Computed values

monoclinic Zn3Si2GeP6 in C2, #5
functional: HSE06
average nearest-neighbor distance around Ge (CN = 4): 2.357 Å
average nearest-neighbor distance around Si (CN = 4): 2.278 Å

rhombohedral LaIrAs2 in R-3m, #166
functional: TM
volume per atom: 20.0 A^3/atom

trigonal Hf2Ta3VC6 in P3m1, #156
functional: HSE06
ΔEf: -0.81 eV atom⁻¹

Pd in Fm-3m, +1.6% biaxial strain in the (110) plane, other dimensions held
functional: GFN1-xTB (tight binding)
elastic strain energy: 8.217 meV atom⁻¹
average in-plane normal stress (+ tensile, − compressive): 4.548 GPa

trigonal CaScCu2Ge2 in P-3m1, #164
functional: LDA
lowest q = 0 optical phonon frequency ν_opt (minus sign if imaginary): 51.94 cm-1

hexagonal Ti2PtPdGa2 in P-6m2, #187
functional: r²SCAN-L
calculated band gap: 0.00 eV

Ti2CuIn in P4/mmm
functional: r2SCAN
remark: doubtful: it includes the strain energy of another functional's geometry
ΔEf: -0.17 eV atom⁻¹

rhombohedral HfSnPtSe6 in R3, #146
functional: r²SCAN+D3(BJ)
calculated minimum direct band gap: 1.399 eV

monoclinic NaRbBi2O4 in C2, #5
functional: M06-HF
calculated minimum direct band gap: 9.131 eV

orthorhombic AgZnIn2 in Amm2, #38
functional: r2SCAN
density of states N(E) averaged over approximately EF ± 0.2 eV: 0.302 states/eV per atom
average Fermi velocity: 12.26 10⁵ m/s
direction-averaged ωp: 8.264 eV
bulk resistivity × MFP, directional mean: 9.963 10⁻¹⁶ Ω m²

tetragonal Co2Pt8ZnCd in I4/mmm, #139, at 10 GPa
functional: PBEsol+DMFT
largest long-lived d-shell local moment in the paramagnetic state: 1.530 μB
largest unscreened (instantaneous) d-shell local moment: 1.908 μB
QP mass enhancement: 2.686

orthorhombic Ru3CN2 in Amm2, #38
functional: PET-OMat-S (machine-learned potential)
ΔEf: 0.66 eV atom⁻¹

cubic Mg6TlGaN in F-43m, #216
functional: PBEsol
bulk modulus B0: 54 GPa

tetragonal Ag2CdSiTe4 in I-42m, #121
functional: PET-MAD-S 1.6+D3(BJ) (machine-learned potential)
volume per atom: 31.0 A^3/atom

tetragonal Zr3GeO8 in I-42m, #121, +2% biaxial strain in the (110) plane, other dimensions held
functional: r2SCAN
elastic strain energy: 12.48 meV atom⁻¹
average in-plane normal stress (+ tensile, − compressive): 8.609 GPa

trigonal Ca2PI in P-3m1, #164
functional: PBEsol
electron band mass: 0.60 m₀